Q: What does r2SCAN+rVV10 shifted to the HSE06 gap give for orthorhombic Tl2SrSiO4 (Pmn21, #31)?
A: The refractive index at 589 nm (along a) is 2.25, the refractive index at 589 nm (along b) is 2.14 and the refractive index at 589 nm (along c) is 2.18.

Task: estimate the r2SCAN+rVV10 result for trigonal NaYHgCl6 (P-31c, #163).
Answer: mean Bader basin volume (Na) 9.4 Å³, mean Bader basin volume (Y) 13.9 Å³, mean Bader basin volume (Hg) 19.6 Å³ and mean Bader basin volume (Cl) 32.4 Å³

Task: estimate the r2SCAN+U result for monoclinic VOF2 (Cc, #9).
Answer: electron density of states mass 7.8 m_e, effective density of conduction states at 300 K 5.5e+20 per cm³, distance to the next conduction band of its spin 0.00 eV, distance to the conduction bottom of the other spin 0.33 eV, hole mass 9.4 m_e and hole density of states mass 10 m_e

Task: estimate the HSE06 result for Sr5Sb3O (I4/mcm).
Answer: calculated band gap 0.32 eV